Computed values

According to PBE, PdPo2 (P-3m1, No. 164) has a density of 10.32 g/cm³, a cohesive energy of 3.08 eV/atom and a states at Fermi level of 0.53 per eV per atom.
At the r2SCAN+U level, rhombohedral La2NiMnO6 shows a density of 6.95 g/cm³ and an energy above competing phases of -48 meV/atom.
According to r2SCAN+rVV10, LaBi3As4 (Pm-3m, No. 221) has a density of 8.03 g/cm³, an energy above competing phases of 85 meV/atom and a cohesive energy of 3.42 eV/atom.
According to r2SCAN+rVV10, NaSnTeI (P4/nmm) has a density of 5.05 g/cm³, an energy above competing phases of 19 meV/atom and a cohesive energy of 3.00 eV/atom.
At the r2SCAN+rVV10 level, CaPb3Br8 (R-3m, No. 166) shows a density of 5.24 g/cm³, an energy above competing phases of 33 meV/atom and a cohesive energy of 3.28 eV/atom.
Experiment gives Cu2ZnGeSe4 (tetragonal) a density of 5.54 g/cm³. At the r2SCAN level, kesterite Cu2ZnGeSe4 shows a density of 5.54 g/cm³, an energy above competing phases of 3 meV/atom and a cohesive energy of 3.35 eV/atom.
At the r2SCAN level, LiIrIn2 (Fm-3m, No. 225) shows a density of 10.47 g/cm³, an energy above competing phases of -18 meV/atom, a cohesive energy of 3.78 eV/atom and a states at Fermi level of 0.35 per eV per atom.
According to r2SCAN, SrAlSi2 (P-3m1) has a density of 3.09 g/cm³, an energy above competing phases of 14 meV/atom, a cohesive energy of 4.05 eV/atom and a states at Fermi level of 0.16 per eV per atom.
At the r2SCAN level, K2ThV2O8 (R-3m, No. 166) shows a density of 4.62 g/cm³ and a cohesive energy of 5.96 eV/atom.
At the r2SCAN level, Li2ZnZrO4 (Imm2) shows a density of 4.88 g/cm³ and a cohesive energy of 5.29 eV/atom.
At the r2SCAN level, Cs2Pb2O3 (I213) shows a density of 6.36 g/cm³, an energy above competing phases of -52 meV/atom and a cohesive energy of 3.61 eV/atom.
According to r2SCAN+rVV10, Tl2Pd3AuSe6 (P-3m1, No. 164) has a density of 8.55 g/cm³, an energy above competing phases of 45 meV/atom, a cohesive energy of 3.51 eV/atom and a states at Fermi level of 0.56 per eV per atom.
According to r2SCAN, Si8BAs (P1, No. 1) has a density of 2.79 g/cm³ and a cohesive energy of 4.65 eV/atom.
At the r2SCAN+rVV10 level, Ta3O7 (I-4m2, No. 119) shows a density of 8.03 g/cm³, an energy above competing phases of 76 meV/atom, a cohesive energy of 7.49 eV/atom and a states at Fermi level of 0.27 per eV per atom.
According to r2SCAN+rVV10, tetragonal Rb2TeBr6 has a density of 4.21 g/cm³, an energy above competing phases of -83 meV/atom and a cohesive energy of 2.64 eV/atom.
According to r2SCAN, δ-NbH2 has a density of 6.71 g/cm³, an energy above competing phases of -134 meV/atom and a states at Fermi level of 0.31 per eV per atom.
Measurements on SnS (GeS type, Pnma) find a density of 5.19 g/cm³ (X-ray density, X-ray diffraction). At the vdW-DF3-opt2 level, rock-salt SnS (Fm-3m, No. 225) shows a density of 5.10 g/cm³, an energy above competing phases of 46 meV/atom and a states at Fermi level of 0.01 per eV per atom.
Experiment gives TlFeS2 (raguinite) a density of 6.4 g/cm³ (measured specific gravity). According to r2SCAN, TlFeS2 (C2/m, No. 12) has a density of 5.49 g/cm³, an energy above competing phases of -47 meV/atom and a cohesive energy of 3.74 eV/atom.
According to LDA, Pd3In (Pmma, No. 51) has a density of 11.86 g/cm³ and a states at Fermi level of 0.41 per eV per atom.
At the r2SCAN level, PdHg2 (P4/mmm, No. 123) shows a density of 12.62 g/cm³, an energy above competing phases of -12 meV/atom, a cohesive energy of 1.86 eV/atom and a states at Fermi level of 0.42 per eV per atom.
At the r2SCAN+rVV10 level, ScNb2Al (F-43m, No. 216) shows a density of 5.84 g/cm³, a cohesive energy of 5.49 eV/atom and a states at Fermi level of 0.932 per eV per atom.
At the r2SCAN level, CaNH (R3m, No. 160) shows a density of 2.71 g/cm³, an energy above competing phases of 35 meV/atom and a cohesive energy of 3.96 eV/atom.
In experiments on MgGeO3 (ilmenite, R-3), the density is 4.97 g/cm³. At the r2SCAN level, post-perovskite MgGeO3 (Cmcm, No. 63) shows a density of 5.29 g/cm³, an energy above competing phases of 140 meV/atom and a cohesive energy of 5.03 eV/atom.
At the r2SCAN level, LaPb (Pmmm, No. 47) shows a density of 9.04 g/cm³, an energy above competing phases of 59 meV/atom, a cohesive energy of 4.11 eV/atom and a states at Fermi level of 0.56 per eV per atom.